Within PBEsol ΔSCF on r2SCAN+rVV10 geometries, a surface In atom (bonded to 5 O, and to Cl of the adsorbate; 0.9 Å below the adsorbate-free surface's top heavy atom; one of 2 alike) beside reacted HCl (split into Cl (on In) and H (on O)) on C-type (bixbyite) In$_{2}$O$_{3}$(111) without adsorbates (coverage 0.56 per nm²) (remark: its lab check passed, but had no case like this; other products may be lower) is found to have a ΔE$_{B}$(In 3d5/2) relative to the substrate line of 0.23 eV.